Computed values

With DFT-r2SCAN, we obtain for crystalline W3MoC4 on an Al2O3 substrate (remark: a learned potential made the glass; this method failed its lab check) an effective metal work function of 4.193 eV.